First-principles data

DD-PBE0 on HSE06 geometries run on hexagonal La2O3 in P-3m1, Y on La's site next to a vacancy of O, charge +1, spin 1/2, on the O site with 6 La at a mean 2.73 Å, about Cs symmetry, nucleus: La with 6 O at 2.30 to 2.72 Å, with the most spin, mean of 2 alike (remark: the isotropic part lacks core polarization) finished: isotropic HFCC for lanthanum-139 = 128 MHz, anisotropic ¹³⁹La hyperfine coupling constant b (A∥ = a + 2b) = 22.4 MHz